Calculated properties

Formula; Space group; System; Theory; Remark; Result
Pb7Sn3; C2/m; -; BEEF-vdW; -; DOS within ~0.2 eV of EF 0.541 states/eV per atom
AgLa₅; P4/mmm; -; PBEsol; -; "DOS within ~0.2 eV of EF 1.355 states/eV per atom; Hill-averaged shear modulus GH 19.23 GPa; VRH Young's modulus 47.96 GPa; elastic tensor component C11 57.52 GPa; elastic tensor component C12 13.86 GPa; elastic tensor component C13 24.53 GPa"
Au₂ScMgSi₂; P-6m2; -; HSE06; -; DOS within ~0.2 eV of EF 0.269 states/eV per atom
MnCd3O4; Pmmm; -; AM05; not the ground state; "DOS within ~0.2 eV of EF 0.146 states/eV per atom; spin polarization near EF 85.72 %; max. atomic spin moment ms 4.369 μ_B"
Co₅Cr; P-62m; in the unit cell of CrIr₅; PBEsol; doubtful; "DOS within ~0.2 eV of EF 1.189 states/eV per atom; spin polarization near EF -56.91 %; max. atomic spin moment ms 3.161 μ_B"
AuCuY₂; Fm-3m; -; PBEsol+U; -; "DOS within ~0.2 eV of EF 0.563 states/eV per atom; ⟨vF⟩ 4.339 10⁵ m/s"
RuMn₅; Cmmm; -; r2SCAN; doubtful: it relaxed to a cell whose proportions differ from the given one's by over 8%; "DOS within ~0.2 eV of EF 0.768 states/eV per atom; spin polarization near EF -20.58 %; Hill-averaged shear modulus GH 71.97 GPa; VRH Young's modulus 175.7 GPa; max. atomic spin moment ms 3.718 μ_B; polycrystalline Poisson's ratio ν (Hill average) 0.220"
Al₄CoAg₃; P4/mmm; -; r²SCAN+rVV10; -; "DOS within ~0.2 eV of EF 0.269 states/eV per atom; spin polarization near EF 3.77 %; max. atomic spin moment ms 0.968 μ_B"